We ran r²SCAN on ThRuIn (C2/m, No. 12) and found that its real part of the dielectric function at 633 nm is 2.0 and its imaginary part of the relative permittivity at 633 nm is 21.

We ran r²SCAN on Sc₅NiGa₄ (P4/mmm, No. 123) and found that its real part of the dielectric function at 633 nm is 0.30 and its imaginary part of the relative permittivity at 633 nm is 22.

We ran r²SCAN on Au8AlGe2 (Immm) and found that its real part of the dielectric function at 633 nm is -14 and its imaginary part of the relative permittivity at 633 nm is 22.

We ran r²SCAN on Sr₈Pt₂In (C2/m, No. 12) and found that its real part of the dielectric function at 633 nm is -5.5 and its imaginary part of the relative permittivity at 633 nm is 9.4.